DFT results

## SnAu₃Ag₂ [No. 1]
r2SCAN+SOC results
electronic DOS in a window of about ±0.4 eV centered on the Fermi energy: 0.258 states/eV per atom
mixing enthalpy with respect to R32 Au₅Sn and R32 Ag₅Sn: -46.86 meV/atom

## InZnLaEu [No. 44]
PBEsol results
electronic DOS in a window of about ±0.4 eV centered on the Fermi energy: 1.922 states/eV per atom
spin polarization near the Fermi level: 63.60 %
ω_max(Γ) of the simulation cell: 124.3 cm-1
maximum spin magnetic moment on a single atom: 6.871 μB

## SnAl₂GeSe₃S [No. 8]
LDA results
electronic DOS in a window of about ±0.4 eV centered on the Fermi energy: 0.263 states/eV per atom
ω_max(Γ) of the simulation cell: 450.1 cm-1

## TiHf₃Zr₂O₂ [No. 44]
vdW-DF2 results
electronic DOS in a window of about ±0.4 eV centered on the Fermi energy: 0.589 states/eV per atom
mixing enthalpy with respect to Cmmm ZrTi₂O and Cmmm ZrHf₂O: 7.901 meV/atom

## NiPd₄ [No. 12]
r²SCAN results
electronic DOS in a window of about ±0.4 eV centered on the Fermi energy: 0.989 states/eV per atom
spin polarization near the Fermi level: -36.81 %
maximum spin magnetic moment on a single atom: 1.131 μB

## AgNi3AuSn [R3m]
r²SCAN results
electronic DOS in a window of about ±0.4 eV centered on the Fermi energy: 1.051 states/eV per atom
ω_max(Γ) of the simulation cell: 308.7 cm-1

## Zr4Ag4Al3Ga [Imm2]
r²SCAN results
electronic DOS in a window of about ±0.4 eV centered on the Fermi energy: 0.598 states/eV per atom
ω_max(Γ) of the simulation cell: 317.3 cm-1

## La₄AsPBr₄ [No. 12]
LDA results
electronic DOS in a window of about ±0.4 eV centered on the Fermi energy: 0.347 states/eV per atom

## Ga₃Hg₃SbAs₂Te₃ [No. 8]
PBEsol results
remark: doubtful: it relaxed to a cell whose proportions differ from the given one's by over 8%
electronic DOS in a window of about ±0.4 eV centered on the Fermi energy: 0.087 states/eV per atom
mixing enthalpy with respect to R3m HgGaSbTe and R3m HgGaAsTe: -0.704 meV/atom

## A15 IrV₃ [No. 223]
HSE06 results
electronic DOS in a window of about ±0.4 eV centered on the Fermi energy: 0.406 states/eV per atom
ω_max(Γ) of the simulation cell: 332.5 cm-1

## PtCu₂Fe [No. 123]
BEEF-vdW results
electronic DOS in a window of about ±0.4 eV centered on the Fermi energy: 0.794 states/eV per atom
spin polarization near the Fermi level: -68.35 %
maximum spin magnetic moment on a single atom: 3.019 μB

## Sn₃Pd₂Mg₂Sr₂Ge [No. 5]
r²SCAN results
electronic DOS in a window of about ±0.4 eV centered on the Fermi energy: 0.392 states/eV per atom
ω_max(Γ) of the simulation cell: 289.8 cm-1
mixing enthalpy with respect to I4̄m2 SrMgPdGe₂ and I4̄m2 SrMgPdSn₂: -1.408 meV/atom

## Fe₅Zr [No. 216]
LDA results
electronic DOS in a window of about ±0.4 eV centered on the Fermi energy: 0.724 states/eV per atom
spin polarization near the Fermi level: -27.76 %
maximum spin magnetic moment on a single atom: 2.929 μB

## PtRh₅ [No. 123]
r2SCAN+rVV10 results
electronic DOS in a window of about ±0.4 eV centered on the Fermi energy: 1.367 states/eV per atom

## Hf3ZrAu4Al4 [Imm2]
r²SCAN results
remark: doubtful: the cells may differ in a second way, such as a distortion that only some of them made, so their differences needn't come from the stated change
electronic DOS in a window of about ±0.4 eV centered on the Fermi energy: 0.493 states/eV per atom
ω_max(Γ) of the simulation cell: 349.7 cm-1

## Ti₄HfS₄Se₆ [No. 156], -2.4% uniaxial strain along [1-100]
HISS+SOC results
electronic DOS in a window of about ±0.4 eV centered on the Fermi energy: 0.132 states/eV per atom

## InAl5N4P2 [P3m1]
MS1 results
electronic DOS in a window of about ±0.4 eV centered on the Fermi energy: 0.111 states/eV per atom

## PtPdMg₂Sr₂Si₄ [No. 21]
LDA results
electronic DOS in a window of about ±0.4 eV centered on the Fermi energy: 0.361 states/eV per atom

## AlGa₃Sb₂PN [No. 6]
r2SCAN+SOC results
electronic DOS in a window of about ±0.4 eV centered on the Fermi energy: 0.092 states/eV per atom
mixing enthalpy with respect to Pmm2 Ga₃AlSb₃N and Pmm2 Ga₃AlP₃N: 14.33 meV/atom

## SrSi₂ [No. 194]
r2SCAN+SOC results
electronic DOS in a window of about ±0.4 eV centered on the Fermi energy: 0.264 states/eV per atom

## In₂CdPd₉ [No. 164]
PBEsol results
electronic DOS in a window of about ±0.4 eV centered on the Fermi energy: 0.838 states/eV per atom
shear modulus (VRH average): 40.50 GPa
Hill-averaged Young's modulus: 112.6 GPa
ω_max(Γ) of the simulation cell: 205.7 cm-1
mixing enthalpy with respect to Pm3̄m Pd₃In and Pm3̄m Pd₃Cd: 1.800 meV/atom
VRH Poisson's ratio: 0.390

## NbTaN₂ [No. 157]
BEEF-vdW results
remark: doubtful
electronic DOS in a window of about ±0.4 eV centered on the Fermi energy: 0.125 states/eV per atom

## WNbTa₄ [No. 38]
HSE06 results
electronic DOS in a window of about ±0.4 eV centered on the Fermi energy: 0.913 states/eV per atom
ω_max(Γ) of the simulation cell: 198.2 cm-1
mixing enthalpy with respect to Cmmm Nb₅W and Cmmm Ta₅W: -1.483 meV/atom

## Zn₃Pd₃Mg₅Lu [No. 44]
HISS results
electronic DOS in a window of about ±0.4 eV centered on the Fermi energy: 0.299 states/eV per atom